[LAK on r²SCAN geometries] InGaZnO4 in a low-density amorphous state at 5.53 g/cm³, O atom (bonded to 2 In and 1 Zn; 3.96 Å from the defect) at interstitial H (charge -1; as H on metal; nearest metals Ga at 1.5 Å, Ga at 2.5 Å, Zn at 2.8 Å, Ga at 3.3 Å and Ga at 3.4 Å) (remark: such values missed their lab check; a learned potential made the glass; usually not the lowest form at this charge; includes a lasting rearrangement of the glass): C_Q(¹⁷O) = 4.53 MHz